1. ScRh6Ir [#123]: r²SCAN principal EFG component Vzz at the Ir site 7.75 ×10²¹ V/m², EFG asymmetry (Ir) 0.00
2. CdAu2F12 [#15]: r²SCAN principal EFG component Vzz at the Au site -2.59 ×10²¹ V/m², EFG asymmetry (Au) 0.48, magnitude of the Au quadrupole coupling constant 34.2 MHz, Au NQR frequency ν_NQR (highest line) 17.8 MHz
3. MoIr2Pt [#40]: r²SCAN principal EFG component Vzz at the Pt site 1.80 ×10²¹ V/m², EFG asymmetry (Pt) 0.80
4. Sr2NiPt2 [#71]: r²SCAN principal EFG component Vzz at the Pt site -28.6 ×10²¹ V/m², EFG asymmetry (Pt) 0.81
5. Mg2IrPd [#123]: r²SCAN principal EFG component Vzz at the Ir site -9.50 ×10²¹ V/m², EFG asymmetry (Ir) 0.00
6. Ca2PtGe2 [C2/m]: r²SCAN principal EFG component Vzz at the Pt site 20.8 ×10²¹ V/m², EFG asymmetry (Pt) 0.27
7. EuIrAl4Si2 [P4/mmm]: r²SCAN principal EFG component Vzz at the Si site 0.93 ×10²¹ V/m²
8. IrInGa [#62]: r²SCAN principal EFG component Vzz at the Ir site -12.6 ×10²¹ V/m², EFG asymmetry (Ir) 0.54, magnitude of the Ir quadrupole coupling constant 249 MHz, Ir NQR frequency ν_NQR (highest line) 130 MHz